Calculated properties

formula & system & method & remark & E_vac − E_CBM [eV] \\
\hline
Sb2SeTe2 & sheet & r2SCAN+D3(BJ) & doubtful & 4.04 \\
GaSe & sheet, two layers, turned 180°, Se over Ga & PBE+D3(BJ) & - & 3.94 \\
SnS2 & sheet & r2SCAN & - & 5.17 \\
SbBiSeTe2 & sheet & r2SCAN+rVV10 & doubtful & 4.38 \\
In2TeSe & sheet, two layers, turned 180°, Se over In & PBE & doubtful & 4.22 \\
InGaS2 & sheet & HSE06@PBE & doubtful & 4.21 \\
InGaSeTe & sheet, two layers, parallel, Se over a hollow & HSE06@PBE & doubtful & 3.48 \\
WSeTe & sheet & PBE+D3(BJ) & doubtful & 3.12 \\
WTe2 & sheet & r2SCAN & - & 3.61 \\
SbGaSe2S & sheet, two layers, parallel, Se over Se & LDA & doubtful & 4.90 \\
GeBi2Te4 & sheet, two layers, parallel, Te over Te & LDA & - & 4.49 \\
ZrAsBr & sheet, two layers, parallel, As over As & r2SCAN & doubtful & 3.52 \\
GaTe & sheet, two layers, turned 180°, Te over a hollow & PBE+D3(BJ) & - & 3.94 \\
Cd2AsI & sheet, two layers, turned 180°, I over As & rSCAN & - & 4.02 \\
PtSSe & sheet, two layers, turned 180°, Se over S & PBE & doubtful & 5.43 \\
CdCl2 & sheet, two layers, parallel, Cl over Cd & r2SCAN+rVV10 & - & 3.98 \\